Calculated properties

Compound, Space group, System, Method, Distance between the Ti-S neighbours that the load stretches most (at 0% tensile strain) [Å], Distance between the Ti-S neighbours that the load stretches most (at 1% tensile strain) [Å], Distance between the Ti-S neighbours that the load stretches most (at 2.5% tensile strain) [Å], Distance between the Ti-S neighbours that the load stretches most (at 5% tensile strain) [Å], Distance between the Ti-S neighbours that the load stretches most (at 7.5% tensile strain) [Å], Distance between the Ti-S neighbours that the load stretches most (at 10% tensile strain) [Å]
TiN (titanium nitride), "Fm3̄m, #225", "ordered alloy with S substituting for 1 of 8 N atoms, neutral Ti8N7S cell of symmetry Fm-3m, in tension along [100], other stresses relaxed", DFT-r2SCAN, 2.351, 2.377, 2.417, 2.484, 2.551, 2.616